Computed values

[DFT (r2SCAN)] a-GaZnO (Ga:Zn = 5:1), Ga atom (bonded to 5 O at 1.86 to 2.13 Å) (the higher in coupling of 2 such), defect-free quenched configuration #8 (remark: such values missed their lab check; a learned potential made the glass): ⁷¹Ga quadrupolar coupling constant C_Q = -14.3 MHz, ηQ = 0.84
[r2SCAN+rVV10] β-Si₃N₄(0001) with surface densities of 6.0 nm⁻² for NH₂ and 6.0 nm⁻² for NH, band of the antisymmetric deformation of CH3 bonded to C (4 modes per cell) at the reacting site after the step Ru(dmbd)(CO)3 → Ru(dmbd)(CO)2* + CO (dmbd = 2,3-dimethylbutadiene), cell area 1.5 nm² (remark: not checked against measurements; the product may have lower forms): infrared intensity I⊥ (per cell, field perpendicular to the surface plane) = 7.8 km/mol
[harmonic transition-state theory on RPBE//rev-vdW-DF2] fragmentation of surface-bound SiH₃N(CH₃)₂ into N(CH₃)₂ and SiH₃ adsorbates on Si-terminated NbSi₂(10-12) after preadsorption of 6.5 × 10¹⁴ Br atoms/cm², surface cell area 1.53 nm² (remark: the surface itself rearranges; may be too fast, as any rise to the separated fragments isn't counted): log10 of the reactive sticking coefficient at 300 °C, neglecting site blocking by the layer = -33.9
[ωB97M-V//r2SCAN+rVV10] SiF4 adsorbed on bare monoclinic HfO2(001), coverage 0.95 per nm², reacted: split into SiF3 (on Hf and O) and F (on Hf), 1 Si-F bond opened (remark: not checked against measurements; the surface is metastable, as it has a lower form; other products may be lower): reactive adsorption energy relative to the gas-phase molecule (negative = exothermic) = -3.26 eV
[r2SCAN on HSE06 geometries] 4H-silicon carbide (space group P6₃mc, No. 186), S substituting for C adjacent to S substituting for C, 4H polytype, charge +1, spin 1/2, on the hexagonal site of C and the quasi-cubic site of C, about Cs symmetry, nucleus: Si with 3 C at 1.84 to 1.86 Å and 1 S at 2.29 Å, with the most spin (remark: the isotropic part lacks core polarization): A_iso(²⁹Si) = -91.4 MHz, anisotropic ²⁹Si hyperfine constant b (A∥ = a + 2b) = -31.3 MHz
[hybrid DFT (HSE06)] near-interface H interstitial at coherently strained In₀.₅Ga₀.₅P on GaAs(001), depth 5.3 Å in In₀.₅Ga₀.₅P from interface 1, P-bonded (1) at charge +1, Ga-bonded (1) at charge -1 (remark: one site in one model; a metastable level; its depth differs with its charge; this method missed its lab check; includes rebonding): vertical charge transition level above the GaAs VBM (charge +1 → 0) = 1.51 eV, relaxation energy after the vertical transition from charge +1 to 0 = 0.30 eV, vertical charge transition level above the GaAs VBM (charge 0 → +1) = 0.50 eV, relaxation energy after the vertical transition from charge 0 to +1 = 0.71 eV, mass-weighted structural difference between the equilibrium geometries in charge states +1 and 0 = 6.6 amu^½ Å
[DLPNO-CCSD(T)/CBS//B3LYP-D4 plus ωB97M-V/SMD solvation] aqueous-phase Ge–H scission of GeH₃-H by the NH₂O⁻ ion, microsolvated by 3 additional H2O, c(etchant) = 1 mol/L, direct path without an adduct (remark: this method missed its lab check; no saddle was found, so a constrained structure stands in for it): free energy of TS1 (forming Ge-O, breaking Ge-H) relative to isolated reactants at 25 °C = 126.6 kJ mol⁻¹
[ωB97M-V/SMD//B3LYP-D4] In-N bond breaking by F⁻(aq) in InN modeled as an InCl₂(H₂O)-NHIn(OH)₂(H₂O) cluster, microsolvated by 3 extra waters, 1 mol/L etchant, metal binds the entering ligand first (remark: this method missed its lab check; includes the metal's uptake of water; the metal may hold too few waters; forms with a further bridge, which can be much lower, were left out): ΔE_elec of the reactant complex vs. separated reactants = -121.2 kJ mol⁻¹, electronic energy of TS1 (In–F bond formation) relative to the isolated reactants = -88.6 kJ mol⁻¹, electronic energy change from separated reactants to the intermediate in which the metal has gained a ligand other than water and the bond is still intact = -120.8 kJ mol⁻¹, electronic energy of the second transition state (In–N bond breaking) with respect to the isolated reactants = -49.0 kJ mol⁻¹, product complex (PC) electronic energy relative to infinitely separated reactants = -124.8 kJ mol⁻¹
[HISS] (V_O + H) near the interface of amorphous SiO₂ with overlying monoclinic HfO₂(001), 5.9 Å from interface 1 in m-HfO₂ (remark: one site in one model; a metastable level in HSE06; the passivant doesn't stay bonded at the defect; its depth differs with its charge; the same calculation in HSE06 missed its lab check): +3/+2 transition energy with respect to the valence-band top of monoclinic HfO₂ = 4.03 eV, +2/+1 transition energy with respect to the valence-band top of monoclinic HfO₂ = 1.56 eV
[DFT (r2SCAN)] Zn₂SnO₄ (P₄₁₂₂):F_O 3.12%, 1.5×10²¹ cm⁻³, neutral dopants in a periodic supercell, site with 3 Zn and 1 Sn neighbours, lattice fixed at the undoped host's r2SCAN values, site symmetry 1, without spin-orbit coupling (remark: not checked against measurements; another form is close in energy, and other methods may prefer it): Fermi level position with respect to the conduction band edge (EF − Ec) = 1.366 eV
[rev-vdW-DF2] bare Al(111) substrate, ordered monolayer of the phosphonic acid C11H26NO3P (R-PO(OH)2 → RPO3H* + ½ H2, R = 11-aminoundecyl), 1-molecule cell, 3.63 molecules/nm² (remark: this kind of calculation missed its lab check; such changes were mostly too negative; a thicker slab binds a little more weakly): change in work function after coating (Δφ) = -2.33 eV
[HSE06 (relaxed in HSE06)] molecular N₂ interstitial defect in amorphous InZnO (In/Zn = 1/3), mean over sites next to voids (remark: a learned potential made the glass; not checked against measurements; a lower hop is often missed; one hop doesn't show how mobile it is; the sites that gave a value needn't be typical): lowest barrier for an elementary N₂ migration step at charge 0 = 1.46 eV
[PBEsol ΔSCF on r2SCAN+rVV10 geometries] adsorbate-free Cu(111), O atom (bonded to H and O, and to Cu of the surface) of intact adsorbed HO2, surface concentration Γ = 1.14 nm⁻² (remark: not checked against measurements; at best metastable, as a reacted form is lower): XPS chemical shift of O 1s vs. O bonded to 2 H in H₂O(g) (adsorbate-free surface work function added) = -3.02 eV
[HSE06 + one-dimensional multiphonon theory] IGZO (InGaZnO₄) (space group P2/m, No. 10), Sn substituting for Ga adjacent to a vacancy on the Ga sublattice, ordered-cation model, N↑ − N↓ equivalent to 2 μB at q = 0 and 1 μB at q = -1 (remark: one charge is never the lowest (negative U); the spin is unsure; the carrier changes its orbital on the way; from an extrapolated curve; such values missed their lab check badly, and real capture can be far faster): direct NMP electron capture cross section, 300 K, charge state 0 = 2.8e-17 cm², direct NMP electron capture cross section, 150 K, charge state 0 = 1.1e-17 cm², direct NMP electron capture cross section, 450 K, charge state 0 = 5e-17 cm², electron trapping coefficient at 300 K via direct multiphonon emission, trap charge state 0 prior to capture = 6.6e-10 cm³/s, thermal activation energy of σn near 300 K, electron capture at q = 0 = 0.04 eV
[ωB97M-V//r2SCAN+rVV10] ZrF₄(100) in the β phase, reaction Zr(OH)3* + F* → Zr vacancy + ZrF(OH)3(g) at a top Zr atom (originally bonded to 6 F), 1.54 nm² surface cell (remark: not checked against measurements): etch product desorption energy = 4.18 eV
[PBEsol on r2SCAN+rVV10 geometries] slab model of the orthorhombic Pca21 ZrO₂ (001) surface (free-standing, 2 cation layers), c-axis polarization, 2 H₂O added to each side of the slab, in-plane cell area 27 Å² (remark: not checked against measurements; it may have no barrier to the lower form; sensitive to the arrangement of H; only metastable): vacuum level difference between the polar faces (positive minus negative) = -0.20 eV
[hybrid DFT (HSE06)] an O vacancy in amorphous In-Si-Zn oxide (In:Si:Zn = 3:1:2), Fermi level at the conduction band minimum, against ½O2 (remark: a learned potential made the glass; not checked against measurements): site-to-site variation (standard deviation) of ΔHf for the defect with charge +2 = 0.63 eV
[RPBE//r2SCAN+rVV10] bare GaAs(001)-β2(2×4), reaction PH2C(CH3)3(g) → PHC(CH3)3* + H* (dissociative adsorption) at the two atoms of one dimer (bare As and bare As), top dimer, 2.55 nm² surface cell (remark: r2SCAN+rVV10 missed its lab check on barriers; the adsorbed state is at another site): energy barrier measured from the adsorbed state = 1.50 eV
[hybrid DFT (HSE06)] interstitial oxygen near the interface between amorphous HfO₂ and the underlying amorphous In₃GaZn₂O₈, 1.0 Å into amorphous HfO₂ from interface 1, bonded to 2 Hf + 1 O + 1 Zn at charge +2 and to 1 Hf + 1 In + 1 Zn at charge -2 (remark: one site in one model): spin-only total magnetic moment of the supercell, charge state +1 = 1 Bohr magnetons, O–O bond length, the shortest bond of the O atom, in charge state +1 = 1.300 Å, intrinsic atomic orbital (IAO) partial charge of O in charge state +1 = -0.27 e, highest Hirshfeld atomic spin density, on O, q = +1 = 0.54 Bohr magnetons
[r2SCAN+rVV10] polar o-HfO₂ with 3.12% of the cations replaced by Be and 1.56% of the O sites left vacant as compensation, (111) film, 0% biaxial strain, Hf₃₁BeO₆₃ SQS cell, homogeneous polarization switching with polar and spacer layers interchanged (remark: not checked against measurements): reaction energy of polarization switching, E_final − E_initial, without dopant rearrangement = -2.0 meV per formula unit, c-axis spontaneous polarization, half the polarization change on switching = 47.8 μC/cm², projection of the spontaneous electric polarisation onto the film normal = 28.0 μC/cm²
[DFT (PBEsol)] bare Rh(111), band of the rock of CH3 bonded to Al and Rh (the lower in wavenumber of 2 such; one mode per cell) at the reacting site after the step AlMe3 → AlMe2* + Me*, 1.0 nm² cell (remark: not checked against measurements; the product may have lower forms): infrared intensity I⊥ (per cell, field perpendicular to the surface plane) = 1.9 km/mol
[hybrid DFT (HSE06)] (V_O + F) complex near the SiO₂/Si₀.₅Ge₀.₅(001) interface with Si₀.₅Ge₀.₅ coherently strained to Si, 0.3 Å from interface 1 on the Si₀.₅Ge₀.₅ side (remark: one site in one model): spin-only total magnetic moment of the supercell, charge state -1 = 0.00 Bohr magnetons, d_min of the F atom (bond to Si, q = -1) = 1.626 Å, intrinsic atomic orbital (IAO) partial charge of F in charge state -1 = -0.55 e
[r2SCAN+rVV10//rev-vdW-DF2] the reaction Al(CH3)Br* → Al(CH3)* + Br* on Al-terminated D023-ZrAl3(110) (remark: this method puts whole depositions too far uphill): energy of reaction with all species adsorbed separately = -0.16 eV
[DFT (r2SCAN)] a-InGaO (In:Ga = 1:1), In atom (bonded to 6 O; 2.24 Å from the defect) at an O vacancy (charge +2; the missing O was bonded to 1 In and 2 Ga; nearest metals In at 2.2 Å, Ga at 2.4 Å, Ga at 2.8 Å, In at 2.9 Å and In at 3.4 Å) (remark: not checked against measurements; a learned potential made the glass; includes a lasting rearrangement of the glass; without the cell's charged background, about 0.2 eV higher per unit of positive charge; with the core hole its sign may differ): initial-state chemical shift of the In 1s binding energy from its mean in the defect-free film = -0.12 eV, initial-state In 1s core-level binding energy shift relative to the same atom in the defect-free structure = -0.17 eV
[r2SCAN on r2SCAN+rVV10 geometries] hydroxylated α-cristobalite SiO₂(101) (single silanols, 4.9 OH/nm²), Si atom (in a molecule with no bond to the surface; bonded to 2 O and 2 C) of intact adsorbed SiMe2(OMe)2, surface concentration Γ = 0.61 nm⁻²: Si Bader charge (ground state) = 2.99 e, Q_Bader of Si (final state, incl. core-hole charge) = 2.56 e, screening electrons gained by the adsorbate with the core hole (Bader count, which overstates charge transfer) = 0.06
[HISS] H at an interstitial site in amorphous In-Ga-Zn oxide (In:Ga:Zn = 10:1:1 at. ratio), EF at the CBM, referenced to ½H₂ (remark: a learned potential made the glass; the activation energy is too high, to judge by measurements): SD over samples of E_f,min + Em,LR, q = +1 = 0.09 eV
[r2SCAN+rVV10] an O vacancy near the interface of HfSiO4 on Si(001), 2.7 Å into the amorphous HfSiO4 from interface 1, the upper (001) face of Si against HfSiO4, total charge 0, reaction: the O vacancy + H2 → 2 H on its cations (remark: one path at one site in one model; the end differs between HSE06 and r2SCAN; not checked against measurements): reverse reaction barrier = 1.10 eV, energy of the final state relative to the initial state = -0.47 eV
[PBEsol ΔSCF on r2SCAN+rVV10 geometries] (0001) face of ruthenium with 25% of its hcp hollows filled by oxygen in a 2×2 superstructure, C atom (in C4H11NSi; bonded to 3 H and C; 1.7 Å above the adsorbate-free surface's top heavy atom) of reacted SiH3(NEt2) (split into C4H11NSi (on O and Ru) and 2 × H (on Ru)), surface concentration Γ = 0.99 nm⁻² (remark: its lab check passed, but had no case like this; other products may be lower): C 1s core-level binding energy relative to EF (calibrated against one experimental peak) = 284.42 eV
[DFT (r2SCAN)] indium phosphide (InP) (space group F-43m, No. 216), Te substituting for P at the In core of a 90° Shockley partial, Burgers vector 1/6⟨112⟩, line along ⟨110⟩, glide plane (111), core structure: glide set, with the double-period reconstruction, one defect per 16.7 Å of line: shortest interatomic distance from Te in the bulk crystal (charge state +1) = 2.86 Å, net charge on the tellurium atom from Löwdin population analysis, for the bulk defect with total charge +1 = 0.07 e
[LC-ωPBE-D3(BJ)/SMD//B3LYP-D4] Si-N bond breaking by OH⁻(aq) in SiCN modeled as a SiF₃-N(CH₃)SiH₃ cluster, explicit solvation by 3 further H2O, 1 mol dm⁻³ etchant, by an associative mechanism (remark: this method missed its lab check; in ωB97M-V/SMD it lies below a neighboring minimum, so is no barrier from that side): G_rel of the 3rd TS (H transfer, T = 25 °C, zero at separated reactants) = -28.1 kJ mol⁻¹, free energy of the Si–N bond-breaking transition state TS4 relative to the isolated reactants at 25 °C = -42.6 kJ mol⁻¹
[ωB97X-D3(BJ)] gaseous CoH(iPr-amd), name: (N,N'-diisopropylacetamidinato)hydridocobalt: Hirshfeld charge on Co = 0.33 e, Hirshfeld charge of the monatomic H ligand on the Co center = -0.20 e, Hirshfeld charge of the N,N'-diisopropylacetamidinate ligand = -0.12 e, Hirshfeld spin population on the Co atom = 2.79, Hirshfeld Nα − Nβ for the terminal H on the central Co = 0.02, Hirshfeld spin population on the N,N'-diisopropylacetamidinato ligand = 0.18
[transition-state theory on r2SCAN+rVV10] single Co adatom on a 1-ML pseudomorphic Cu overlayer on Pt(111) (remark: not checked against measurements; it's partly embedded in the top layer; the added element's arrangement is assumed; only a scale, as the barrier is under 3 kT): hopping rate per path in the easiest direction at 100 °C = 3.9e+11 s⁻¹, hopping rate per path in the easiest direction at 250 °C = 7.9e+11 s⁻¹, hopping rate per path in the easiest direction at 400 °C = 1.2e+12 s⁻¹